DFT results

- monoclinic WTeSe in C2/m, no. 12, temp. 300 K: r2SCAN+rVV10 frequency below which heat is carried in 100 nm grains (50%) 62 cm-1, frequency below which heat is carried in 100 nm grains (90%) 118 cm-1
- ZnP2S6 in C2/c, at 600 K: r²SCAN frequency below which heat is carried in 100 nm grains (50%) 43 cm-1, frequency below which heat is carried in 100 nm grains (90%) 203 cm-1
- Rb3MnO3 in P21/c, at 300 K: r2SCAN+U frequency below which heat is carried in 100 nm grains (50%) 39 cm-1, frequency below which heat is carried in 100 nm grains (90%) 348 cm-1
- trigonal IrScYO6 in P-31c, no. 163, temp. 300 K: r²SCAN frequency below which heat is carried in 100 nm grains (50%) 72 cm-1, frequency below which heat is carried in 100 nm grains (90%) 204 cm-1
- monoclinic ordered Mg0.25Zn0.75S in Pm, no. 6, temp. 300 K: r²SCAN frequency below which heat is carried in 100 nm grains (50%) 67 cm-1, frequency below which heat is carried in 100 nm grains (90%) 131 cm-1
- paramontroseite VO2, temp. 300 K: r2SCAN+U frequency below which heat is carried in 100 nm grains (50%) 124 cm-1, frequency below which heat is carried in 100 nm grains (90%) 282 cm-1
- bazirite (ZrBaSi3O9), temp. 600 K: r²SCAN frequency below which heat is carried in 100 nm grains (50%) 72 cm-1, frequency below which heat is carried in 100 nm grains (90%) 410 cm-1
- Cu2Ge2AsP3 in C2, at 300 K: r²SCAN frequency below which heat is carried in 100 nm grains (50%) 66 cm-1, frequency below which heat is carried in 100 nm grains (90%) 140 cm-1
- LiSrC3O3N3 in C2/c, at 300 K: r²SCAN frequency below which heat is carried in 100 nm grains (50%) 67 cm-1, frequency below which heat is carried in 100 nm grains (90%) 171 cm-1
- rhombohedral La4Ge3S12 in R3c, no. 161, temp. 300 K: r²SCAN frequency below which heat is carried in 100 nm grains (50%) 38 cm-1, frequency below which heat is carried in 100 nm grains (90%) 123 cm-1
- MgZrN2 in I41/amd, at 600 K: r²SCAN frequency below which heat is carried in 100 nm grains (50%) 121 cm-1, frequency below which heat is carried in 100 nm grains (90%) 429 cm-1
- orthorhombic GePO4F in Pnma, no. 62, temp. 300 K: r²SCAN frequency below which heat is carried in 100 nm grains (50%) 103 cm-1, frequency below which heat is carried in 100 nm grains (90%) 313 cm-1
- orthorhombic ordered BaSe0.5S0.5 in Pmmn, no. 59, temp. 600 K: r2SCAN+rVV10 frequency below which heat is carried in 100 nm grains (50%) 54 cm-1, frequency below which heat is carried in 100 nm grains (90%) 96 cm-1
- trigonal MnBaP2S8 in P-3, no. 147, temp. 600 K: r²SCAN frequency below which heat is carried in 100 nm grains (50%) 51 cm-1, frequency below which heat is carried in 100 nm grains (90%) 220 cm-1
- monoclinic RuDySr2O6 in P21/c, no. 14, temp. 300 K: r²SCAN frequency below which heat is carried in 100 nm grains (50%) 70 cm-1, frequency below which heat is carried in 100 nm grains (90%) 199 cm-1
- rhombohedral LuKO2 in R-3m, no. 166, temp. 600 K: r²SCAN frequency below which heat is carried in 100 nm grains (50%) 103 cm-1, frequency below which heat is carried in 100 nm grains (90%) 173 cm-1